Simulation summary

* interstitial H in a-InGaZnO4 at a reduced density of 4.75 g/cm³, sample #4, 168 atoms: HISS + transition-state theory with r2SCAN prefactors (remark: a learned potential made the glass; the activation energy is too high, to judge by measurements) activation energy for defect diffusion (charge +1, 100–400 °C) 1.09 eV, lg(D_0 / cm² s⁻¹), charge state +1, Arrhenius fit over 100–400 °C -2.3
* H at an interstitial site in amorphous In-Ga-Zn oxide (In:Ga:Zn = 2:2:1 at. ratio), sample #7, 168 atoms: HSE06 (relaxed in HSE06) + transition-state theory with r2SCAN prefactors (remark: a learned potential made the glass; the activation energy is too high, to judge by measurements) activation energy for defect diffusion (charge +1, 100–400 °C) 1.02 eV, lg(D_0 / cm² s⁻¹), charge state +1, Arrhenius fit over 100–400 °C -1.7
* O-vacancy defect in an a-In-Zn-O film composition of In:Zn = 1:1 (atomic), sample #3, 162 atoms: DD-PBE0 + transition-state theory with r2SCAN prefactors (remark: a learned potential made the glass; not checked against measurements; corrected for the glass's own relaxation) activation energy for defect diffusion (charge +2, 100–400 °C) 1.04 eV, lg(D_0 / cm² s⁻¹), charge state +2, Arrhenius fit over 100–400 °C -2.6
* interstitial H in amorphous In2O3 (in cells of 150 atoms), sample #1, 150 atoms: HSE06 + transition-state theory with r2SCAN prefactors (remark: a learned potential made the glass; the activation energy is too high, to judge by measurements on In-Ga-Zn oxides) activation energy for defect diffusion (charge +1, 100–400 °C) 1.21 eV, lg(D_0 / cm² s⁻¹), charge state +1, Arrhenius fit over 100–400 °C -1.3
* interstitial H in amorphous In-Si oxide (In:Si = 14:1), 152-atom sample no. 4: DD-PBE0 + transition-state theory with r2SCAN prefactors (remark: a learned potential made the glass; the activation energy is too high, to judge by measurements on In-Ga-Zn oxides) activation energy for defect diffusion (charge +1, 100–400 °C) 1.02 eV, lg(D_0 / cm² s⁻¹), charge state +1, Arrhenius fit over 100–400 °C -1.5
* interstitial H in amorphous In-Ga-Sn oxide (In:Ga:Sn = 4:1:1), 155-atom sample no. 3: HSE06 (relaxed in HSE06) + transition-state theory with r2SCAN prefactors (remark: a learned potential made the glass; the activation energy is too high, to judge by measurements on In-Ga-Zn oxides; the highest saddle's energy is only estimated) activation energy for defect diffusion (charge +1, 100–400 °C) 1.31 eV, lg(D_0 / cm² s⁻¹), charge state +1, Arrhenius fit over 100–400 °C -1.2
* H at an interstitial site in amorphous In-Hf-Zn oxide (In:Hf:Zn = 3:1:2 at. ratio), mean over samples: DD-PBE0 + transition-state theory with r2SCAN prefactors (remark: a learned potential made the glass; the activation energy is too high, to judge by measurements on In-Ga-Zn oxides) activation energy for defect diffusion (charge +1, 100–400 °C) 1.27 eV
* oxygen vacancy in amorphous indium–gallium–zinc oxide (In:Ga:Zn atomic ratio 2:3:1), sample #8, 174 atoms: HSE06 (relaxed in HSE06) + transition-state theory with r2SCAN prefactors (remark: a learned potential made the glass; not checked against measurements; corrected for the glass's own relaxation) activation energy for defect diffusion (charge +2, 100–400 °C) 1.05 eV, lg(D_0 / cm² s⁻¹), charge state +2, Arrhenius fit over 100–400 °C -2.0